Within DFT (r2SCAN), intermetallic Pd2Cu2Al3 (space group R-3m, no. 166) is found to have a L* value of 68, an a* value of 26, a CIELAB b* (+ yellow, − blue) of -4 and a chroma C* of 26. Within DFT (r2SCAN), barium magnesium gold silicide (Ba2MgAu4Si3) (space group P-4m2, no. 115) is found to have a L* value of 79, an a* value of -4, a CIELAB b* (+ yellow, − blue) of 5 and a chroma C* of 6. yttrium zinc telluride (Y6ZnTe5) (space group C2/m, no. 12) was studied in r2SCAN+rVV10, where its L* value equals 60, its a* value equals 2, its CIELAB b* (+ yellow, − blue) equals 8 and its chroma C* equals 8. intermetallic SrCu2GaAl (space group Imm2, no. 44) was studied in DFT (r2SCAN), where its L* value equals 85, its a* value equals 0.00, its CIELAB b* (+ yellow, − blue) equals 6 and its chroma C* equals 6.